Calculated properties

PBEsol gives a Cu(Te)[0] center in CaLaCuSe₂Te [Cmcm, #63] (simulation box of 36 atoms) a theoretical largest gap near E_F of 0.862 eV and a theoretical energy separation between the highest filled and lowest empty states of 0.000 eV.